DFT results

[PBE] Ta₆Os₂PdSe (space group No. 129): ρ_calc = 15.52 g/cc, decomposition energy ΔE_d (compound minus competing phases) = 108 meV per atom, cohesive energy per atom = 7.51 eV per atom, N(E_F) = 0.76 per eV per atom
[r2SCAN] RbCu₂I₃ (space group No. 63): ρ_calc = 4.73 g/cc, decomposition energy ΔE_d (compound minus competing phases) = 6 meV per atom, cohesive energy per atom = 2.76 eV per atom
[r2SCAN] SrLa₄Sb₄Te (space group No. 139): ρ_calc = 5.84 g/cc, decomposition energy ΔE_d (compound minus competing phases) = 19 meV per atom, cohesive energy per atom = 4.61 eV per atom, N(E_F) = 0.019 per eV per atom
[r2SCAN+U] Ca₂CoFeO₅ (space group No. 62): ρ_calc = 4.13 g/cc, decomposition energy ΔE_d (compound minus competing phases) = 30 meV per atom
[r2SCAN+U] Rb₂Li₃Mn₃O₈ (space group No. 16): ρ_calc = 2.99 g/cc
[r2SCAN] PtAuSn₅Bi₂ (space group No. 160): ρ_calc = 9.53 g/cc, cohesive energy per atom = 3.44 eV per atom, N(E_F) = 0.37 per eV per atom
[r2SCAN+rVV10] Sb₂Te₂S (space group No. 164): ρ_calc = 5.83 g/cc, decomposition energy ΔE_d (compound minus competing phases) = 4 meV per atom, cohesive energy per atom = 2.92 eV per atom
[r2SCAN+rVV10] Tl₁₀Hg₃Cl₁₆ (space group No. 87): ρ_calc = 6.52 g/cc, decomposition energy ΔE_d (compound minus competing phases) = 9 meV per atom, cohesive energy per atom = 2.72 eV per atom
[r2SCAN+rVV10] CmPS (space group No. 62): ρ_calc = 8.42 g/cc, decomposition energy ΔE_d (compound minus competing phases) = 24 meV per atom, cohesive energy per atom = 5.29 eV per atom, N(E_F) = 0.00 per eV per atom
[PBE] NaGdTiO₄ (space group No. 129): ρ_calc = 5.39 g/cc, decomposition energy ΔE_d (compound minus competing phases) = 23 meV per atom, cohesive energy per atom = 6.17 eV per atom
[r2SCAN] Sr₄N₂Se (space group No. 63): ρ_calc = 4.50 g/cc, decomposition energy ΔE_d (compound minus competing phases) = 29 meV per atom, cohesive energy per atom = 3.89 eV per atom
[r2SCAN] SrO (space group No. 8): ρ_calc = 4.50 g/cc, decomposition energy ΔE_d (compound minus competing phases) = 151 meV per atom, cohesive energy per atom = 5.14 eV per atom; vs experiment: SrO (Fm-3m): density 4.9 g/cm³, cohesive energy 240 kcal/mol
[r2SCAN+U+rVV10] Mn₄NBr₅ (space group No. 164): ρ_calc = 4.51 g/cc, decomposition energy ΔE_d (compound minus competing phases) = 56 meV per atom
[r2SCAN] W2CrB6 (space group Cmcm): ρ_calc = 9.84 g/cc, decomposition energy ΔE_d (compound minus competing phases) = 81 meV per atom, cohesive energy per atom = 6.56 eV per atom, N(E_F) = 0.12 per eV per atom
[r2SCAN] B2 LuZn (space group Pm-3m): ρ_calc = 9.63 g/cc, cohesive energy per atom = 3.28 eV per atom, N(E_F) = 0.63 per eV per atom
[r2SCAN+U] BaMnF4 (space group Cmc21): ρ_calc = 4.66 g/cc, decomposition energy ΔE_d (compound minus competing phases) = -5 meV per atom; vs experiment: density 4.59 g/cm³